Calculated properties

AuCrPd3 [C2/c], (001) facet, d_slab = 6.8 Å / DFT (PBEsol) (remark: not the ground state) / net magnetic moment μ: 0.74 μ_B/atom
Sr2Pd3AsP2 [Immm], neutral Sr-on-Pd antisite (site 1 of 4), 32-atom cell / rev-vdW-DF2 / mean density of states in a window of roughly ±0.4 eV centred on EF: 0.350 states/eV per atom